Calculated properties

Crystal, Symmetry, System, Functional, E_vac − E_F [eV], expt.
Mn2Ge, P63/mmc, (11-20) surface, r2SCAN meta-GGA, 4.27, -
Pd3Pt2, I4/mmm, (001) surface, DFT (PBEsol), 5.20, -
Co2Fe3(01-15) slab, R-3m, -, r2SCAN meta-GGA, 4.88, -
Fe5Ga2Si(112) slab, I4/mmm, -, r2SCAN meta-GGA, 4.29, -
IrMn2(021) slab, Cmcm, -, r2SCAN meta-GGA, 3.74, -
Pr2NCl, P63/mmc, (10-10) surface, r2SCAN+rVV10, 2.71, -
TiNiSi-type LaPdSn(201) slab, -, -, DFT (PBEsol), 3.30, -
Hf3N4Y(021) slab, Cmmm, -, DFT (PBEsol), 2.05, -
Sc3MgN, Pm-3m, (210) surface, r2SCAN meta-GGA, 3.01, -
CNb2Si(10-10) slab, P6_3/mmc, -, r2SCAN meta-GGA, 4.08, -
Ga3YZr(001) slab, Immm, -, r2SCAN meta-GGA, 2.73, -
Sc7Rh2Se2, Imm2, (010) surface, r2SCAN meta-GGA, 3.56, -
Ga2Ta(210) slab, Pnma, -, r2SCAN meta-GGA, 4.55, -
Co2MnSn, Fm-3m, (311) surface, r2SCAN meta-GGA, 4.24, -
DyZrSn, P4/nmm, (001) surface, r2SCAN meta-GGA, 3.06, -
CuGeNb(012) slab, Pnma, -, r2SCAN meta-GGA, 4.33, -
B20 chromium monosilicide(100) slab, -, spin polarization neglected, DFT (PBEsol), 4.45, CrSi (P213): work function = 3.47 eV (298 K)
Ba2Ni2Cu, R-3m, (0001) surface, r2SCAN+rVV10, 2.81, -
CaPd8, I4/mmm, (301) surface, r2SCAN meta-GGA, 4.44, -
Hg2La(0001) slab, P6/mmm, -, r2SCAN meta-GGA, 2.84, -
B4Nb3(112) slab, Immm, -, r2SCAN meta-GGA, 4.30, B4Nb3 (Immm): work function = 3.88 eV (extrapolated to 0 K from linear high-temperature dependence)
FeGa2Mn(221) slab, P4/mmm, -, r2SCAN meta-GGA, 4.32, -
Ag3CsTe3(110) slab, Pm-3n, -, r2SCAN meta-GGA, 4.32, -
chalcopyrite-type CuN2P(102) slab, -, -, r2SCAN meta-GGA, 5.50, -
La3Pd2Rh7(0001) slab, R-3m, -, r2SCAN meta-GGA, 2.50, -
monoclinic Cr3Se4(100) slab, -, -, r2SCAN meta-GGA, 5.50, -
Fe3Ir8(31-2) slab, C2/m, -, r2SCAN meta-GGA, 5.25, -
CoSc2(211) slab, I4/mcm, -, r2SCAN meta-GGA, 2.96, -
AlCoFe2(112) slab, P4/nmm, -, r2SCAN meta-GGA, 4.75, -
In7Mg2(310) slab, C2/m, -, r2SCAN meta-GGA, 3.83, -
LiTiGa6, P4/mmm, (113) surface, r2SCAN meta-GGA, 4.24, -
N2WY(012) slab, Pnma, -, r2SCAN meta-GGA, 3.70, -